{"compound": "CaCdGe", "space_group": "P-62m", "system": "conduction-band electrons", "method": "HSE06+SOC", "Seebeck coefficient S at room temperature and doping concentration 1e+18 cm⁻³ [μV K⁻¹]": -8, "Seebeck coefficient S at room temperature and doping concentration 1e+19 cm⁻³ [μV K⁻¹]": -10, "Seebeck coefficient S at room temperature and doping concentration 1e+20 cm⁻³ [μV K⁻¹]": -58, "Seebeck coefficient S at room temperature and doping concentration 1e+21 cm⁻³ [μV K⁻¹]": -47}
{"compound": "Sr2YAlS5", "space_group": "Cmc2_1", "system": "conduction-band electrons", "method": "r²SCAN+SOC", "Seebeck coefficient S at room temperature and doping concentration 1e+18 cm⁻³ [μV K⁻¹]": -430, "Seebeck coefficient S at room temperature and doping concentration 1e+19 cm⁻³ [μV K⁻¹]": -238, "Seebeck coefficient S at room temperature and doping concentration 1e+20 cm⁻³ [μV K⁻¹]": -87}
{"compound": "Zn2Sn3O8", "space_group": "C2/m", "system": "p-type conduction", "method": "r²SCAN+SOC", "Seebeck coefficient S at room temperature and doping concentration 1e+18 cm⁻³ [μV K⁻¹]": 725, "Seebeck coefficient S at room temperature and doping concentration 1e+19 cm⁻³ [μV K⁻¹]": 526, "Seebeck coefficient S at room temperature and doping concentration 1e+20 cm⁻³ [μV K⁻¹]": 330, "Seebeck coefficient S at room temperature and doping concentration 1e+21 cm⁻³ [μV K⁻¹]": 145}
{"compound": "Ba3CrO6", "space_group": "Cmc2_1", "system": "p-type conduction", "method": "HSE06+SOC", "Seebeck coefficient S at room temperature and doping concentration 1e+18 cm⁻³ [μV K⁻¹]": 695, "Seebeck coefficient S at room temperature and doping concentration 1e+19 cm⁻³ [μV K⁻¹]": 496, "Seebeck coefficient S at room temperature and doping concentration 1e+20 cm⁻³ [μV K⁻¹]": 296, "Seebeck coefficient S at room temperature and doping concentration 1e+21 cm⁻³ [μV K⁻¹]": 79}
{"compound": "MgSiAsP", "space_group": "Cc", "system": "conduction-band electrons", "method": "r²SCAN+SOC", "Seebeck coefficient S at room temperature and doping concentration 1e+18 cm⁻³ [μV K⁻¹]": -360, "Seebeck coefficient S at room temperature and doping concentration 1e+19 cm⁻³ [μV K⁻¹]": -174, "Seebeck coefficient S at room temperature and doping concentration 1e+20 cm⁻³ [μV K⁻¹]": -52}
{"compound": "dzharkenite (FeSe2)", "system": "p-type conduction", "method": "HSE06+SOC", "Seebeck coefficient S at room temperature and doping concentration 1e+18 cm⁻³ [μV K⁻¹]": 678, "Seebeck coefficient S at room temperature and doping concentration 1e+19 cm⁻³ [μV K⁻¹]": 480, "Seebeck coefficient S at room temperature and doping concentration 1e+20 cm⁻³ [μV K⁻¹]": 287, "Seebeck coefficient S at room temperature and doping concentration 1e+21 cm⁻³ [μV K⁻¹]": 114}
{"compound": "CdBeSe2", "space_group": "Cm", "system": "conduction-band electrons", "method": "r²SCAN+SOC", "Seebeck coefficient S at room temperature and doping concentration 1e+18 cm⁻³ [μV K⁻¹]": -277, "Seebeck coefficient S at room temperature and doping concentration 1e+19 cm⁻³ [μV K⁻¹]": -110, "Seebeck coefficient S at room temperature and doping concentration 1e+20 cm⁻³ [μV K⁻¹]": -29}
{"compound": "Tl2TeCl6", "space_group": "Fm-3m", "system": "electrons", "method": "HSE06+SOC", "Seebeck coefficient S at room temperature and doping concentration 1e+18 cm⁻³ [μV K⁻¹]": -552, "Seebeck coefficient S at room temperature and doping concentration 1e+19 cm⁻³ [μV K⁻¹]": -355, "Seebeck coefficient S at room temperature and doping concentration 1e+20 cm⁻³ [μV K⁻¹]": -171, "Seebeck coefficient S at room temperature and doping concentration 1e+21 cm⁻³ [μV K⁻¹]": -54}